crystal	case	method	remark	result
a-InGaZnO₄ (cooling rate 270 K/ps)	Ga atom (bonded to 4 O; 3.84 Å from the defect) at interstitial H (charge -1; as a hydroxyl; nearest metals Zn at 2.5 Å, In at 2.7 Å, Ga at 2.9 Å, In at 3.0 Å and In at 3.0 Å)	LAK on r²SCAN geometries	such values missed their lab check; a learned potential made the glass; it may ionize in a larger cell; metals trap two of the electrons, and in HSE06 such forms are almost never as stable as charge +1	C_Q (e²qQ/h) of ⁷¹Ga 14.8 MHz
amorphous oxide with a metal composition of In:Ga:Zn = 1:3:2	Ga atom (bonded to 4 O at 1.81 to 1.94 Å), pristine, quenched model 4	r²SCAN with semicore states	such values missed their lab check; a learned potential made the glass	C_Q (e²qQ/h) of ⁷¹Ga 29.5 MHz
amorphous oxide with a metal composition of In:Ga:Zn = 2:1:1	Ga atom (with a share of the trapped electrons; neighbours O at 1.84, 1.86 and 1.94 Å; nearest metal Ga at 2.47 Å; 2.68 Å from the defect) at an O vacancy holding one H (charge -1; as H on metal; the missing O was bonded to 1 In, 1 Ga and 2 Zn; nearest metals In at 1.8 Å, Zn at 2.0 Å, Zn at 2.3 Å, Ga at 2.7 Å and Ga at 3.5 Å)	LAK on r²SCAN geometries	such values missed their lab check; a learned potential made the glass; it may ionize in a larger cell; metals trap two of the electrons, and in HSE06 such forms are almost never as stable as charge +1	C_Q (e²qQ/h) of ⁷¹Ga 24.8 MHz; electric field gradient asymmetry parameter 0.43
amorphous oxide with a metal composition of In:Ga:Zn = 2:1:2	Ga atom (bonded to 5 O; to 4 O without the defect; 2.48 Å from the defect) at interstitial H (charge -1; as a hydroxyl; nearest metals Ga at 2.5 Å, Ga at 2.6 Å, Zn at 2.7 Å, Zn at 2.7 Å and Zn at 3.0 Å)	HSE06 on r²SCAN geometries	such values missed their lab check; a learned potential made the glass; it may ionize in a larger cell; metals trap two of the electrons, and in HSE06 such forms are almost never as stable as charge +1; includes a lasting rearrangement of the glass	C_Q (e²qQ/h) of ⁷¹Ga 17.2 MHz
amorphous gallium-zinc oxide (5:1 Ga:Zn)	Ga atom (bonded to 4 O at 1.82 to 1.85 Å), pristine, quenched model 1	HSE06 on r²SCAN geometries	such values missed their lab check; a learned potential made the glass	C_Q (e²qQ/h) of ⁷¹Ga 17.5 MHz